Crystal & Space group & Case & observed & Method & Remark & Result \\
\hline
tetragonal Ag$_{2}$SiTe$_{4}$Zn & I-4 & - & - & DFT (r2SCAN) & without LO-TO splitting & ω$_{max}$(Γ) 336 cm⁻¹ \\
hexagonal Al$_{3}$Hf$_{3}$Pd$_{2}$ & P-62m & under uniaxial strain of -2% in the [1-100] direction & - & hybrid DFT (HSE06) & - & N(E) within ~0.2 eV of E$_{F}$ 0.425 states/eV per atom; strain energy 2.586 meV per atom; uniaxial stress σ (positive in tension) -2.251 GPa \\
cubic AsBaK & F-43m & - & - & CAM-B3LYP & - & ν (Hill average) 0.274; polycrystalline P-wave velocity 3.480 km/s; shear sound speed (polycrystalline) 1.942 km/s; Debye temperature from elastic constants 188.1 K \\
cubic CoPt$_{7}$ & Fm-3m & alternating spin-up and spin-down (001) planes & - & TM & doubtful: it includes the strain energy of another functional's geometry & total energy with respect to the ferromagnetically initialised solution 47.70 meV per Co atom \\
orthorhombic CaCu$_{3}$O$_{4}$ & Cmmm & under uniaxial strain of -0.5% in the [010] direction & - & hybrid DFT (HSE06) & doubtful & theoretical band gap 2.6 eV \\
rhombohedral C$_{2}$GeSi & R3m & at a pressure of 3 GPa & - & r2SCAN+rVV10 & - & unit-cell edge length a 2.886 angstrom; lattice parameter c 38.66 angstrom; D$_{calc}$ 4.458 g/cm³; nearest-neighbor distance averaged over all atoms 1.832 angstrom; min. C–1NN distance 1.498 angstrom; largest C–ligand distance in the first coordination shell 1.871 angstrom \\
hexagonal AsAuC$_{2}$Ta$_{4}$ & P-6m2 & - & - & DFT-PBEsol & - & N(E) within ~0.2 eV of E$_{F}$ 0.386 states/eV per atom \\
hexagonal tantalum carbide & P6$_{3}$/mmc & - & TaC (face centered cubic, Fm-3m): Poisson's ratio 0.24 & PET-OMAD-S (machine-learned potential) & - & C44 130.0 GPa; ν (Hill average) 0.353 \\
pyrite-type lead dioxide & - & biaxially strained by -0.5% in the (001) plane & - & mBEEF & - & strain energy 0.523 meV per atom; average in-plane stress (σ$_{xx}$ + σ$_{yy}$)/2 (tensile > 0) -0.964 GPa \\
rhombohedral carbonyl sulfide & R3m & at a pressure of 2 GPa & - & rVV10 & - & softest optical mode frequency at q = 0 (negative if unstable) 141.3 cm⁻¹ \\
orthorhombic AlCo$_{3}$Mn$_{2}$ & Cmmm & under uniaxial strain of +1% in the [001] direction & - & DFT (r2SCAN) & - & net magnetic moment μ 1.3 μB per atom \\
BiVAs2 & R3m & - & - & mBEEF & - & N(E) within ~0.2 eV of E$_{F}$ 0.950 states/eV per atom; mean Fermi velocity ⟨v$_{F}$⟩ 3.641 10⁵ m/s \\
hexagonal RbSe$_{2}$Yb & P6$_{3}$/mmc & in the unit cell of KYbSe$_{2}$ & - & DFT-PBEsol & - & bulk modulus B 52 GPa \\
orthorhombic C$_{3}$TaTi$_{3}$ & Cmcm & - & - & MACE-MPA-0 (machine-learned potential) & - & modulus of rigidity (Hill average) 150.8 GPa; polycrystalline Young's modulus (Hill) 377.7 GPa; ν (Hill average) 0.252; polycrystalline P-wave velocity 7.869 km/s; shear sound speed (polycrystalline) 4.530 km/s; Debye temperature from elastic constants 660.9 K \\
monoclinic S$_{4}$SeTe$_{3}$W$_{4}$ & Cm & under uniaxial strain of -1.6% in the [010] direction & - & r2SCAN+D3(BJ) & doubtful: the gap is so narrow that the bands may be crossed or inverted & theoretical direct band gap 0.323 eV \\
cubic BaInNi$_{4}$O$_{7}$ & F-43m & AFM ↑↑↓↓ & - & WC & - & max. atomic spin moment m$_{s}$ 1.239 Bohr magnetons; total energy relative to the ferromagnetically initialised calculation 59.09 meV per Ni atom \\